Calculated properties

HSE06 hybrid DFT run on Bi₂Ca₄O in I4/mmm, no. 139, Sb_{Bi} center, 1 in every 10 substituted finished: theoretical largest eigenvalue gap in the neighborhood of the Fermi level = 1.468 eV, theoretical E_LUMO − E_HOMO = 1.468 eV
DFT (PBEsol) run on PbTi2SnO6 in Amm2, neutral H interstitial, 30-atom cell (remark: doubtful: the moment doesn't fit the electron count, so bands are partly filled on this k-mesh) finished: theoretical largest eigenvalue gap in the neighborhood of the Fermi level = 1.371 eV, theoretical E_LUMO − E_HOMO = 0.000 eV
DFT (PBEsol) run on Ag₂BaSe₂SiTe₂ in C2, no. 5, V_{Ba}× center, supercell size: 32 atoms finished: theoretical largest eigenvalue gap in the neighborhood of the Fermi level = 0.419 eV, theoretical E_LUMO − E_HOMO = 0.000 eV
rSCAN run on AsIn₃P₂ in Pmm2, no. 25, Sb_{As} center, 1 in every 4 substituted finished: theoretical largest eigenvalue gap in the neighborhood of the Fermi level = 0.434 eV, theoretical E_LUMO − E_HOMO = 0.434 eV
DFT (PBEsol) run on Ge₅N₈Zr in I-4, no. 82, V_{Ge}× center (site 1 of 2), supercell size: 28 atoms (remark: doubtful) finished: theoretical largest eigenvalue gap in the neighborhood of the Fermi level = 0.669 eV
SCAN0 run on Ta4Pt5Ge5 in P1, Sn substituting for Ge (9-fold site), 1 in 10 finished: theoretical largest eigenvalue gap in the neighborhood of the Fermi level = 2.439 eV, theoretical E_LUMO − E_HOMO = 2.439 eV
HSE06 hybrid DFT run on Cl₂Rb in I4/mmm, no. 139, F_{Cl} center (6-fold site), 1 in every 20 substituted finished: theoretical largest eigenvalue gap in the neighborhood of the Fermi level = 3.589 eV, theoretical E_LUMO − E_HOMO = 3.589 eV
HSE06 hybrid DFT run on C₈Si₇Sn in Fmm2, no. 42, P_{C} center (site 2 of 4), P doping level: 12.5% finished: theoretical largest eigenvalue gap in the neighborhood of the Fermi level = 1.483 eV, theoretical E_LUMO − E_HOMO = 0.000 eV
DFT (PBEsol) run on Be₂SSe₅Zn₄ in P3m1, no. 156, Be_{Zn}× center (site 1 of 4), supercell size: 48 atoms finished: theoretical largest eigenvalue gap in the neighborhood of the Fermi level = 1.852 eV, theoretical E_LUMO − E_HOMO = 1.852 eV
MS0 run on 3R-AgInO₂, Ca_{Ag} center, 1 in every 7 substituted finished: theoretical largest eigenvalue gap in the neighborhood of the Fermi level = 0.638 eV, theoretical E_LUMO − E_HOMO = 0.000 eV; vs expt.: undoped AgInO2 (α, delafossite, R-3m): band gap = 1.92 eV
HSE06 hybrid DFT run on O₅SbV in C2/c, no. 15, Bi_{Sb} center, 1 in every 4 substituted finished: theoretical largest eigenvalue gap in the neighborhood of the Fermi level = 2.846 eV, theoretical E_LUMO − E_HOMO = 2.846 eV
HSE06 hybrid DFT run on Br₁₆Ca₃Ge₃Na₆Se₂ in P1, no. 1, pair arrangement: intermediate finished: theoretical largest eigenvalue gap in the neighborhood of the Fermi level = 2.476 eV, theoretical E_LUMO − E_HOMO = 2.476 eV, E_int of the pair (< 0 for attraction) = -1.429 eV
r2SCAN+D3(BJ) run on alpha-N₅P₃ in C2/c, no. 15, Se_{N} center (site 2 of 3), 1 in every 20 substituted finished: theoretical largest eigenvalue gap in the neighborhood of the Fermi level = 1.520 eV, theoretical E_LUMO − E_HOMO = 0.604 eV; vs expt.: N5P3 (amorphous): optical gap = 5.1 eV (film, approximate value)
CAM-B3LYP run on AsGa₂In₂P₃ in P1, no. 1, V_{Ga}× center (site 4 of 4), supercell size: 32 atoms (remark: doubtful: the moment doesn't fit the electron count, so bands are partly filled on this k-mesh) finished: theoretical largest eigenvalue gap in the neighborhood of the Fermi level = 0.421 eV, theoretical E_LUMO − E_HOMO = 0.000 eV, M_tot per cell = 1.5 μB, maximum spin magnetic moment on a single atom = 0.477 μB
HSE06 hybrid DFT run on AsSbSnZn in Cc, no. 9, Hg_{Zn} center, 1 in every 8 substituted finished: theoretical largest eigenvalue gap in the neighborhood of the Fermi level = 0.299 eV, theoretical E_LUMO − E_HOMO = 0.299 eV
r2SCAN+rVV10 run on Br₂F₁₂Pb₇ in P-6, no. 174 finished: theoretical largest eigenvalue gap in the neighborhood of the Fermi level = 4.492 eV, theoretical E_LUMO − E_HOMO = 4.492 eV
HSE06 hybrid DFT run on HgMg₃Se₄ in Pmn2₁, no. 31, Ag_{Hg} center, 1 in every 4 substituted finished: theoretical largest eigenvalue gap in the neighborhood of the Fermi level = 1.996 eV, theoretical E_LUMO − E_HOMO = 0.333 eV, M_tot per cell = 1 μB, maximum spin magnetic moment on a single atom = 0.222 μB
revPBE0 run on CsTe in Pbam, no. 55, Se_{Te} center, 1 in every 16 substituted finished: theoretical largest eigenvalue gap in the neighborhood of the Fermi level = 2.653 eV, theoretical E_LUMO − E_HOMO = 2.653 eV
HSE06 hybrid DFT run on AsNb₂P in Pc, no. 7, Ta_{Nb} center (next to 1 As and 5 P), 1 in every 16 substituted (remark: doubtful: the k-points may have missed a band edge, or a crossing of bands) finished: theoretical largest eigenvalue gap in the neighborhood of the Fermi level = 0.337 eV, theoretical E_LUMO − E_HOMO = 0.337 eV
r2SCAN meta-GGA run on MgZn5S5Se in R3m, As substituting for S (site 4 of 5), 1 in 20 (remark: doubtful: the moment doesn't fit the electron count, so bands are partly filled on this k-mesh) finished: theoretical largest eigenvalue gap in the neighborhood of the Fermi level = 1.669 eV, theoretical E_LUMO − E_HOMO = 0.000 eV
r2SCAN+D3(BJ)-ATM run on CdHgS2 in P3m1, Cl substituting for S (next to 4 Cd), 1 in 16 finished: theoretical largest eigenvalue gap in the neighborhood of the Fermi level = 0.372 eV, theoretical E_LUMO − E_HOMO = 0.000 eV
WC run on double perovskite AlNbO₆Sr₂, Ga_{Nb} center, 1 in every 4 substituted (remark: doubtful: the moment doesn't fit the electron count, so bands are partly filled on this k-mesh) finished: theoretical largest eigenvalue gap in the neighborhood of the Fermi level = 2.918 eV, theoretical E_LUMO − E_HOMO = 0.000 eV
HSE06 hybrid DFT run on SrCaTi2N4 in P4mm, neutral Ti vacancy (site 1 of 2), 32-atom cell finished: theoretical largest eigenvalue gap in the neighborhood of the Fermi level = 1.277 eV, theoretical E_LUMO − E_HOMO = 0.000 eV, maximum spin magnetic moment on a single atom = 0.697 μB
MGGAC run on InGaAlP3 in P1 finished: theoretical largest eigenvalue gap in the neighborhood of the Fermi level = 2.051 eV, theoretical E_LUMO − E_HOMO = 2.051 eV
r2SCAN+rVV10 run on Cs₂K₂Sb₂Zn in R-3m, no. 166 finished: theoretical largest eigenvalue gap in the neighborhood of the Fermi level = 1.395 eV, theoretical E_LUMO − E_HOMO = 1.395 eV
HSE06 hybrid DFT run on Ge₈SSe₃Te₄ in Pm, no. 6 finished: theoretical largest eigenvalue gap in the neighborhood of the Fermi level = 0.828 eV, theoretical E_LUMO − E_HOMO = 0.828 eV
GW (G₀W₀@r2SCAN) run on Ca₄SeTe₃ in Pm-3m, no. 221, V_{Te}× center, supercell size: 32 atoms finished: theoretical largest eigenvalue gap in the neighborhood of the Fermi level = 1.585 eV, theoretical E_LUMO − E_HOMO = 1.568 eV
HSE06 hybrid DFT run on C₂CaN₂S₂ in P-1, no. 2, Pb_{Ca} center, 1 in every 6 substituted finished: theoretical largest eigenvalue gap in the neighborhood of the Fermi level = 4.112 eV, theoretical E_LUMO − E_HOMO = 4.112 eV
HISS run on MoS₂Te₂W in R3m, no. 160 finished: theoretical largest eigenvalue gap in the neighborhood of the Fermi level = 0.692 eV, theoretical E_LUMO − E_HOMO = 0.692 eV
HSE06 hybrid DFT run on GaO₃Y in C2/c, no. 15, N_{O} center (site 1 of 3), 1 in every 24 substituted finished: theoretical largest eigenvalue gap in the neighborhood of the Fermi level = 2.578 eV, theoretical E_LUMO − E_HOMO = 2.578 eV, M_tot per cell = 1 μB, maximum spin magnetic moment on a single atom = 0.665 μB
BLYP run on As₂Ga₇InP₆ in Cm, no. 8 finished: theoretical largest eigenvalue gap in the neighborhood of the Fermi level = 0.959 eV, theoretical E_LUMO − E_HOMO = 0.959 eV
DFT (PBEsol) run on Ag₂Rb₂Se₂Te₂Zr in C2, no. 5, V_{Rb}× center, supercell size: 36 atoms finished: theoretical largest eigenvalue gap in the neighborhood of the Fermi level = 1.651 eV, theoretical E_LUMO − E_HOMO = 0.000 eV